We ran r²SCAN+rVV10 on the (021) surface of ZrSi2 (space group Cmcm) and found that its surface energy per unit area is 1.7 J m⁻².

We ran GGA-PBE on a (111)-oriented surface of L12 Ru3Nb and found that its WF is 4.6 eV.

When Au/Pd(100) (ε = +2%, T = 400 K, F = 2 ML/s) is calculated with PBE hop and exchange barriers with kinetic Monte Carlo, the atoms entering the seed layer via the exchange mechanism is 0.5 %.

We ran HSE06 with charged-cell correction on WS2 (dopant: Nb, doping density: 10^18.15/cm³, growth: 575 °C at anion share 0.7) and found that its acceptor energy level is 0.177 eV.

We ran GGA-PBE on the (001) surface of BaZrRh5As2 (space group P4/mmm) (another cut) and found that its surface energy per unit area is 0.8 J m⁻².

We ran effective-mass theory with HSE06 parameters and dopant level, in ionisation statistics on GaP with 1.2×10¹⁶ cm⁻³ Mg at +0.45% strain and found that its freeze-out temperature is 114 K.

When HF/HCOOH at 235 °C and 3000 Pa is calculated with B3LYP-D3(BJ) saddle energies with OrbMol vibrations in Eyring rates (remark: the pressure is the additive's, beside 1,000 Pa of HF), the relative contribution of the additive-assisted pathway to the total nitride etch rate is 0.97 and the log10 of the nitride selectivity is 4.46.

When Lu5Pt2Sn intermetallic (space group I4/mcm) is calculated with r²SCAN, the magnetic moment per atom is 0.0 Bohr magnetons per atom.